Simulation summary

crystal, space group, functional, calculated minimum vertical band gap [eV]
Mg8S7Se, P3m1, HSE06@PBE, 3.724
FeAsI, Pmn21, r²SCAN, 0.910